First-principles data

| crystal | space group | case | functional | remark | result |
|---|---|---|---|---|---|
| orthorhombic iron cobalt silicide (FeCoSi) | Pnma | Ge substitutional on Si (Ge_{Si}), sublattice concentration 1/8 | OFR2 | - | density of states within about 0.4 eV of the Fermi level 0.908 states/eV per atom; spin polarisation near the Fermi level -40.41 %; net spin moment of the cell 19.57 μB; largest spin moment on one atom 2.214 μB |
| triclinic manganese tantalum fluoride (MnTa2F12) | P-1 | ultrathin sheet, 2-layer slab | HSE06 hybrid DFT | - | largest spin moment on one atom 4.457 μB |
| tetragonal Sc4PS4 | I4/m | (110)-oriented surface, t_film = 17.3 Å | DFT-LDA | - | density of states within about 0.2 eV of the Fermi level 0.306 states/eV per atom |
| monoclinic magnesium manganese fluoride (MgMnF4) | C2/c | (110)-oriented surface, t_film = 9.2 Å | r2SCAN meta-GGA | - | surface energy 0.64 J/m2 |
| orthorhombic Ca-Au-In compound CaAuIn | Pnma | (100)-oriented surface, t_film = 14.6 Å | r2SCAN meta-GGA | - | density of states within about 0.2 eV of the Fermi level 0.466 states/eV per atom |
| sanmartinite (zinc tungstate) | - | Na substitutional on W (Na_{W}), sublattice concentration 1/4 | DFT (PBEsol) | doubtful: it relaxed to a cell whose proportions differ from the given one's by over 8% | calculated widest gap near the Fermi level 2.466 eV; calculated gap between filled and empty levels 0.000 eV |
| monoclinic HgZnSSe | Cm | N substitutional on S (N_{S}) (next to 1 Hg and 3 Zn), sublattice concentration 1/9 | r2SCAN+SOC | doubtful: it includes the strain energy of another functional's geometry | substitution energy 3.32 eV |
| trigonal rubidium calcium vanadium chloride (RbCaVCl6) | P312 | - | PET-OMat-S (machine-learned potential) | - | bulk modulus 14 GPa |